DFT results

According to r²SCAN+rVV10, Cs$_{5}$IF$_{4}$ in C2/m has a first-neighbor distance r(Cs–F) of 2.84 Å and a first-neighbor distance r(Cs–I) of 3.82 Å.
At the r²SCAN level, Gd4CoCd in F-43m shows a first-neighbor distance r(Gd–Co) of 2.77 Å, a nearest-neighbour Cd–Cd distance of 3.05 Å and a first-neighbor distance r(Gd–Cd) of 3.29 Å.
According to r²SCAN+rVV10, SrHgGeSe$_{4}$ in Ama2 has a first-neighbor distance r(Ge–Se) of 2.33 Å, a first-neighbor distance r(Hg–Se) of 2.56 Å and a first-neighbor distance r(Sr–Se) of 3.16 Å.
At the r²SCAN+rVV10 level, C$_{14}$H$_{17}$N$_{3}$O$_{3}$ in P$\bar{1}$ shows a first-neighbor distance r(C–O) of 1.41 Å.
At the r²SCAN level, monoclinic silver magnesium uranium selenide Ag₃Mg₂USe₆ in #12 shows a first-neighbor distance r(Mg–Se) of 2.73 Å, a first-neighbor distance r(U–Se) of 2.78 Å and a first-neighbor distance r(Ag–Se) of 2.79 Å.
At the r²SCAN level, Ag$_{14}$AlSn in Amm2 shows a nearest-neighbour Ag–Ag distance of 2.86 Å, a first-neighbor distance r(Ag–Al) of 2.88 Å and a first-neighbor distance r(Ag–Sn) of 2.91 Å.
At the r²SCAN level, Ba$_{2}$Mg$_{4}$AlGe$_{3}$ in P$\bar{4}$m2 shows a first-neighbor distance r(Mg–Ge) of 2.70 Å, a first-neighbor distance r(Mg–Al) of 2.82 Å and a first-neighbor distance r(Ba–Ge) of 3.54 Å.
At the r²SCAN level, LuPdGe in Imm2 shows a first-neighbor distance r(Pd–Ge) of 2.52 Å, a first-neighbor distance r(Lu–Pd) of 2.90 Å and a first-neighbor distance r(Lu–Ge) of 2.93 Å.